Computed values

L12 Ni3Fe (Pm-3m), (111) surface, 4.1 Å film by BLYP → work function 4.49 eV
Ni1 Pd1 Si1 (No. 156), (11-20) face, 5.9 Å film by PBEsol → surface energy 1.72 J/m2
CoNi2Sn2S2 (C2/m) by LDA (remark: doubtful: it includes the strain energy of another functional's geometry) → formation energy -0.50 eV/atom
NaCl-type CsI, (110) face, 10.8 Å film by LDA → electron affinity 1.98 eV [measured: CsI (Pm-3m): electron affinity 0.1 eV]
Mo2 Si6 W1 (No. 21), (001) face, 6.6 Å film by PW91 (remark: doubtful: it includes the strain energy of another functional's geometry) → surface energy 1.93 J/m2
Ni1 Sn1 Ti2 (No. 40), (100) face, 4.6 Å film by PBE → surface energy 1.25 J/m2
Cd1 Hg2 S4 Zn1 (No. 38) by PBEsol (remark: doubtful: the gap is so narrow that the bands may be inverted) → hole mass (harmonic mean over directions) 0.109 m_e
Ga3 In1 S1 Se3 (No. 156), Al atom occupying a Ga lattice site (AlGa) (site 1 of 3), 1 in 12 by PBE0@PBE → calculated widest gap near the Fermi level 2.171 eV, calculated gap between filled and empty levels 2.171 eV
Cd3SeTe2 (I-4m2), (100) surface, 9.0 Å film by PBE+D3(BJ) → calculated smallest direct gap 1.335 eV
Ge1 N4 Sn2 (No. 11), (010) face, 6.6 Å film by PBEsol → electron affinity 5.46 eV
C1 Si1 (No. 187), (11-20) face, 7.7 Å film by PBE → electron affinity 4.34 eV [measured: C1 Si1 (α (hexagonal), P63mc): electron affinity 3.3 eV]
Al3 Ta1, (100) thin film, about 8 Å thick, with Ga for the outermost Al by PBE → work function 4.40 eV